Task: estimate the DFT (r2SCAN) result for IrLaO3 (space group #63).
Answer: formation energy -2.21 eV/atom

Task: estimate the DFT (r2SCAN) result for Nb2SnZr (space group #131).
Answer: formation energy -0.23 eV/atom

Q: What does r2SCAN+rVV10 give for Ga2HgSe2Si6 (space group #166)?
A: The formation energy is -0.22 eV/atom.

When MgSe (Fm-3m) is measured, the formation enthalpy is -272.3 kJ/mol (rocksalt, 298 K).
Q: What does DFT (r2SCAN) give for rock-salt MgSe (space group Fm-3m)?
A: The formation energy is -1.46 eV/atom.

Task: estimate the r2SCAN+rVV10 result for KRhTe2 (space group #166).
Answer: formation energy -0.73 eV/atom

Q: What does r2SCAN+U give for BaCo2Mn2O8 (space group C2/m)?
A: The formation energy is -1.89 eV/atom.

Q: What does DFT (r2SCAN) give for RbBaYWO6 (space group P42/mmc)?
A: The formation energy is -2.98 eV/atom.

Q: What does DFT (r2SCAN) give for B2BaC16 (space group #12)?
A: The formation energy is -0.09 eV/atom.

Q: What does vdW-DF3-opt2 give for AsGaSeSi (space group #160)?
A: The formation energy is -0.29 eV/atom.

Q: What does DFT (r2SCAN) give for Co3PtBe4 (space group P4/mmm)?
A: The formation energy is -0.33 eV/atom.

Task: estimate the r2SCAN+rVV10 result for AsAuI (space group #2).
Answer: formation energy -0.06 eV/atom

In the lab, AsTb (Fm-3m) shows a formation enthalpy of -75 kcal/mol (NaCl structure).
Q: What does DFT (r2SCAN) give for rock salt AsTb?
A: The formation energy is -1.83 eV/atom.

Q: What does DFT (r2SCAN) give for Sb3Te (space group R-3m)?
A: The formation energy is 0.03 eV/atom.

Task: estimate the DFT (r2SCAN) result for Au3PbPd4 (space group #123).
Answer: formation energy -0.18 eV/atom

Task: estimate the r2SCAN+rVV10 result for AsNi2Se (space group #187).
Answer: formation energy -0.28 eV/atom

Q: What does r2SCAN+rVV10 give for AgBe2AlTe4 (space group I-4)?
A: The formation energy is -0.40 eV/atom.

Q: What does DFT (r2SCAN) give for HfO3Sn (space group #167) (nonmagnetic calculation)?
A: The formation energy is -2.59 eV/atom.

Q: What does DFT (r2SCAN) give for Ba3N3Sc (space group #64)?
A: The formation energy is -0.96 eV/atom.

Q: What does r2SCAN+rVV10 give for AlGe2NaSi (space group #156)?
A: The formation energy is -0.01 eV/atom.

Task: estimate the r2SCAN+U result for Mg2W3O8 (space group R3m).
Answer: formation energy -2.22 eV/atom

Q: What does r2SCANh give for Al2AsGa2Sb3 (space group #5)?
A: The formation energy is -0.34 eV/atom.

Task: estimate the DFT (r2SCAN) result for CdRb2Se4Zn2 (space group #72).
Answer: formation energy -1.06 eV/atom

Task: estimate the DFT (r2SCAN) result for orthorhombic Bi2O5Si (space group #36).
Answer: formation energy -1.99 eV/atom

Q: What does DFT (r2SCAN) give for CaCo4NaSb6TiV3 (space group #6)?
A: The formation energy is -0.41 eV/atom.